Computed values

Compound & Space group & Functional & Remark & Hole mass (harmonic mean over directions) [m_e] \\
\hline
PtZnGe4N4 & P42/mcm & r2SCAN & - & 1.837 \\
orthorhombic Cl$_{2}$H$_{5}$N & Imm2, orthorhombic & r2SCAN+D3(BJ) & doubtful & 1.726 \\